DFT results

crystal & space group & system & method & remark & result \\
\hline
CsScHgF$_{6}$ & P312, #149 & Cs$_\text{i}^{0}$, calculated in a cell of 27 atoms & LDA & doubtful & total spin moment m$_{s}$ of the cell 0.000 μB; maximum site-projected spin moment 0.000 μB \\
H$_{3}$CuZnO$_{3}$Cl & P2$_{1}$/m, #11 & H$_\text{i}^{0}$, 36-atom cell, chemical potentials of the pure elements & GGA-PBEsol & doubtful & formation energy -0.01 eV \\
Mg$_{3}$ZrAu$_{2}$ & Pmc2$_{1}$, #26 & - & GGA-PBEsol & - & Debye temperature derived from elastic moduli 230.0 K \\
Hf$_{4}$AlC$_{2}$Se & P$\bar{6}$m2, #187 & V$_\text{Se}^{0}$, calculated in a cell of 32 atoms & HSE & - & D(E) averaged from about 0.4 eV below to about 0.4 eV above E$_{F}$ 0.218 states/eV per atom \\
Y$_{3}$Zn$_{4}$Al$_{7}$ & C2/m, #12 & Ga$_\text{Zn}$ (9-fold site), 1/12 substitution & r²SCAN & - & unit cell dimension a 15.78 angstrom; b 4.171 angstrom; unit-cell parameter c 9.801 angstrom; average nearest-neighbor distance at the 9-coordinate dopant site 2.811 angstrom; lattice volume change on a per-atom basis 0.136 % \\
Zr$_{4}$VC$_{2}$N$_{3}$ & Imm2, #44 & Vac$_\text{Zr}^{0}$ (site 4 of 4), calculated in a cell of 30 atoms & SCAN+rVV10 & - & D(E) averaged from about 0.4 eV below to about 0.4 eV above E$_{F}$ 0.308 states/eV per atom \\
Mg$_{2}$NF & I4$_{1}$/amd, #141 & - & HSE & - & enthalpy of formation -1.91 eV/atom \\
Hg$_{4}$Zn$_{2}$Se$_{3}$Te$_{3}$ & P3m1, #156 & Cu$_\text{Zn}$ (next to 4 Se), 1/6 substitution & OFR2 & doubtful: the moment doesn't fit the electron count, so bands are partly filled on this k-mesh & total spin moment m$_{s}$ of the cell 0.778 μB; maximum site-projected spin moment 0.183 μB \\
CoNiCu4 & Cm & (010) surface, 6.1 Å film & GGA-PBEsol & - & workfunction 4.61 eV \\
BaSrHfS$_{4}$ & Cmmm, #65 & - & LDA & doubtful: it includes the strain energy of another functional's geometry & enthalpy of formation -2.02 eV/atom \\
Au7Cu2 & P-62m & neutral B interstitial, 27-atom cell, Au-rich & r²SCAN & doubtful & formation energy 1.33 eV \\
UV2O6 & P-31m & (11-20) surface, 4.9 Å film & PBEsol+SOC & doubtful & workfunction 4.82 eV \\
ZrRuNiIn & F-43m & (110) surface, 6.7 Å film & HSE12s & - & D(E) averaged from about 0.2 eV below to about 0.2 eV above E$_{F}$ 0.622 states/eV per atom \\
RbTiSe2 & C2/c & (001) surface, 5.5 Å film & GGA-PBEsol & - & maximum site-projected spin moment 0.746 μB \\
BaPdZn$_{2}$ & Cmcm, #63 & - & GGA-PBEsol & - & D(E) averaged from about 0.2 eV below to about 0.2 eV above E$_{F}$ 0.457 states/eV per atom; polycrystalline shear modulus in the Voigt-Reuss-Hill approximation 21.01 GPa; Young's modulus E in the Hill approximation 55.13 GPa; ν$_{H}$ 0.312; longitudinal wave velocity of the polycrystalline aggregate 3.333 km/s; aggregate shear-wave velocity V$_{S}$ 1.743 km/s \\
BaFe2Al9 & P6/mmm & Pt substituting for Fe, 1 in 4 & GGA-PBEsol & - & D(E) averaged from about 0.4 eV below to about 0.4 eV above E$_{F}$ 0.424 states/eV per atom \\